Simulation summary

Within GGA-PBE, Zr3VB4 (Pm) is found to have an enthalpy of formation of -0.66 eV atom⁻¹.
In3Na5O4 (No. 12) was studied in GGA-PBEsol (remark: doubtful: it includes the strain energy of another functional's geometry), where its enthalpy of formation equals -0.88 eV atom⁻¹.
Within GGA-PBEsol, HfZr2TiN4 (No. 10) is found to have an enthalpy of formation of -1.94 eV atom⁻¹.
CoPdSi2 (No. 26) was studied in DFT-LDA, where its enthalpy of formation equals -0.67 eV atom⁻¹.
Hf4AlN3 (No. 194) was studied in PW91, where its enthalpy of formation equals -1.59 eV atom⁻¹.
YVSe2Te2 (No. 187) was studied in PBE+D3(BJ) (remark: not the ground state), where its enthalpy of formation equals -0.71 eV atom⁻¹.
CrFePt2P2 (No. 189) was studied in GGA-PBE, where its enthalpy of formation equals -0.28 eV atom⁻¹.
Within GGA-PBEsol, WVC2 (No. 25) is found to have an enthalpy of formation of -0.16 eV atom⁻¹.
Within GGA-PBEsol, Al3Nb3C4 (No. 156) is found to have an enthalpy of formation of 0.09 eV atom⁻¹.
Sc3LaN (Pm-3m) was studied in DFT-LDA, where its enthalpy of formation equals -0.67 eV atom⁻¹.
Li7SbO6 (R3) was studied in GGA-PBEsol, where its enthalpy of formation equals -1.93 eV atom⁻¹.
TiNbGe2Si2 (No. 5) was studied in SevenNet-l3i5 (machine-learned potential), where its enthalpy of formation equals -0.48 eV atom⁻¹.
Within SevenNet-0 (machine-learned potential), KSnI2Br (No. 123) is found to have an enthalpy of formation of -1.08 eV atom⁻¹.
Hf4Se5Te3 (No. 8) (Cm ordering, 50% unlike pairs) was studied in SevenNet-l3i5 (machine-learned potential) (remark: doubtful: it includes the strain energy of another functional's geometry), where its enthalpy of formation equals -1.12 eV atom⁻¹.
CdZn3O4 (Cm) was studied in GGA-PBE, where its enthalpy of formation equals -1.30 eV atom⁻¹.
Within GGA-PBE, FeCo2Pt (No. 47) (remark: doubtful: it includes the strain energy of another functional's geometry) is found to have an enthalpy of formation of -0.03 eV atom⁻¹.
VTiCN (No. 123) was studied in DFT-LDA, where its enthalpy of formation equals -1.24 eV atom⁻¹.
Within GGA-PBE, BaSc2SnO6 (No. 155) is found to have an enthalpy of formation of -2.64 eV atom⁻¹.
ZrHfSiGe (No. 25) was studied in GGA-PBE, where its enthalpy of formation equals -0.52 eV atom⁻¹.
HfTiSi2 (No. 65) was studied in DFT-LDA, where its enthalpy of formation equals -0.56 eV atom⁻¹.
Within DFT-LDA, MoReTe4 (No. 187) (remark: doubtful: it includes the strain energy of another functional's geometry) is found to have an enthalpy of formation of -0.04 eV atom⁻¹.
Mg2Ni3Ga (R-3m) was studied in GGA-PBEsol, where its enthalpy of formation equals -0.36 eV atom⁻¹.
Ge2AsF (Pmn21) was studied in rev-vdW-DF2, where its enthalpy of formation equals -0.66 eV atom⁻¹.
Within GGA-PBE, BaSrAs (No. 139) is found to have an enthalpy of formation of -0.80 eV atom⁻¹.
TaMoSe2Te2 (No. 187) was studied in WC (remark: doubtful: it includes the strain energy of another functional's geometry), where its enthalpy of formation equals -0.46 eV atom⁻¹.
Within DFT-LDA, InGaSeTe (No. 187) is found to have an enthalpy of formation of -0.34 eV atom⁻¹.
Within GGA-PBE, TiW3C2 (No. 194) (remark: doubtful: it includes the strain energy of another functional's geometry) is found to have an enthalpy of formation of 0.11 eV atom⁻¹.
BiSbSe3 (No. 12) was studied in PBE+D3(BJ), where its enthalpy of formation equals -0.29 eV atom⁻¹.
In3ScO6 (No. 146) was studied in revPBE (remark: doubtful: it includes the strain energy of another functional's geometry), where its enthalpy of formation equals -1.87 eV atom⁻¹.
Within GGA-PBE, Pr3MnBi5 (No. 193) is found to have an enthalpy of formation of -0.55 eV atom⁻¹.
Tl2ZnZrS4 (C2/m) was studied in GGA-PBE, where its enthalpy of formation equals -0.85 eV atom⁻¹.
Within GGA-PBE, MnPtGe (P63/mmc) is found to have an enthalpy of formation of -0.29 eV atom⁻¹.